DFT results

ordered MgTe0.5S0.5 (Cm, monoclinic)
functional: GGA-PBEsol
highest zone-center phonon frequency of the computed cell: 327.6 1/cm
MgTe–MgS mixing energy (P63mc endmembers as reference): 47.58 meV atom⁻¹

Au2CaGaMg (I-4m2, tetragonal)
functional: BEEF-vdW
lowest zone-center optical phonon frequency (negative if imaginary): 49.04 1/cm

TiNiZnIn (F-43m)
functional: GGA-PBEsol
elastic Debye temperature θD: 303.6 K

ScKTe2 (P-421m)
functional: GGA-PBEsol
formation energy: -1.0 eV per atom

H6SnSr (Fm-3m, cubic)
functional: HSE
theoretical density: 2.350 g/cm^3
average nearest-neighbor distance ⟨dNN⟩: 1.910 Å
length of lattice vector a: 8.435 Å
mean distance between the H site and its first-shell neighbors: 1.843 Å

Sr6SnPbNF (F-43m)
functional: HSE
calculated electronic band gap: 0.3 eV

Mg4AsPN6 (Cm)
functional: HSE06+BSE
refractive index n at 589 nm with electron-hole interaction: 2.201

Hf2N2Nb (R3m, rhombohedral)
functional: TPSS
calculated electronic band gap: 0.0 eV

ordered Ge0.75Si0.25 (R-3m, rhombohedral)
functional: HSE
calculated lowest direct band-gap energy E_dir: 1.095 eV

cubic CsCdCl3 (Pm-3m), +4.5% biaxial strain in the (001) plane, other dimensions held
functional: r²SCAN
ΔE vs. the undeformed cell: 24.68 meV atom⁻¹
direction-averaged in-plane stress σip (positive for tension): 2.898 GPa

wolframite-type scandium orthotantalate
functional: r2SCAN0
calculated lowest direct band-gap energy E_dir: 6.950 eV

Mg2Sn2P3Sb (C2)
functional: r²SCAN
harmonic average of the effective mass of holes over crystal directions: 0.250 m₀
highest zone-center phonon frequency of the computed cell: 350.2 1/cm

AuLiTe (P6_3mc, hexagonal)
functional: PBEsol+D3(BJ)
lowest zone-center optical phonon frequency (negative if imaginary): 29.92 1/cm

SSeTlY (P-6m2, hexagonal), -2.4% strain applied along the [0001] axis
functional: GGA-PBEsol
average volume per atom: 26 A^3/atom

Sr3N2 (tristrontium dinitride) (C2/m, monoclinic)
functional: optPBE-vdW
formation energy: -0.7 eV per atom
expt.: Sr3N2 (phase not stated): formation enthalpy -385.93 kJ/mol (298 K)

WCrB2 (Amm2)
functional: PET-OMat-S (machine-learned potential)
remark: without LO-TO splitting
maximum zone-center phonon frequency (no LO-TO splitting): 741 1/cm

delafossite PdCoO2 (R-3m), +1.5% uniaxial strain along [0001], other dimensions held
functional: PET-OMat-S (machine-learned potential)
ΔE vs. the undeformed cell: 3.667 meV atom⁻¹
uniaxial stress σ (positive in tension): 7.396 GPa

ordered GaSe0.75S1.25 (P1, triclinic), (001) biaxial strain, ε = +1.2%
functional: HSE
calculated lowest direct band-gap energy E_dir: 1.943 eV

BrCsF2 (R-3m, rhombohedral)
functional: r²SCAN
electron band mass: 1.32 m₀

CuLu3O6 (P-1, triclinic)
functional: vdW-DF-C09
remark: doubtful
harmonic average of the effective mass of holes over crystal directions: 1.220 m₀

B2InZr2 (Cmmm, orthorhombic)
functional: GGA-PBEsol
lowest zone-center optical phonon frequency (negative if imaginary): 123.0 1/cm

ordered Mg0.5Zn0.5Te (P-4m2, tetragonal), (001) biaxial strain, ε = -2.25%
functional: r²SCAN
εs: 9

AgCuF6 (P312)
functional: r²SCAN
length of lattice vector a: 4.851 Å
theoretical density: 5.000 g/cm^3
average nearest-neighbor distance ⟨dNN⟩: 1.905 Å

ordered MgS0.25Te0.75 (Cm, monoclinic)
functional: r²SCAN
electron band mass: 0.25 m₀